Formula; Space group; System; Functional; Remark; Result
Ag2PdF4; I4/mmm; (101) surface, ending in AgF2 over Pd, from the bulk band edges; r²SCAN; -; EA 4.51 eV
RbYS2 (rubidium yttrium sulfide); R-3m; Zr substitutional on Y; r²SCAN+rVV10 with HSE06 band edges; further charges may be stable; "(0/+) thermodynamic transition level above the valence band edge 2.51 eV; (0/+) thermodynamic transition level below the conduction band edge 0.76 eV"
La6WO12 (lanthanum tungsten oxide); R-3; Co substitutional on W; HSE; further charges may be stable; "(+/2+) thermodynamic transition level above the valence band edge 0.62 eV; (+/2+) thermodynamic transition level below the conduction band edge 3.95 eV; (2-/+) thermodynamic transition level above the valence band edge 1.35 eV; (2-/+) thermodynamic transition level below the conduction band edge 3.22 eV; (3-/2-) thermodynamic transition level above the valence band edge 1.45 eV; (3-/2-) thermodynamic transition level below the conduction band edge 3.12 eV"
AgLa3SiS7; P63; Sr substitutional on Ag; HSE; -; "(0/+) thermodynamic transition level above the valence band edge 2.74 eV; (0/+) thermodynamic transition level below the conduction band edge 0.06 eV"